Hf2Si2SeS in P4mm, tetragonal, uniaxial strain ∥ [001]: +1.5%; MACE-MPA-0 (machine-learned potential); mean atomic volume: 17.5 A^3/atom
Ge13Si3 in P3m1, trigonal; GFN1-xTB (tight binding); mean atomic volume: 23.8 A^3/atom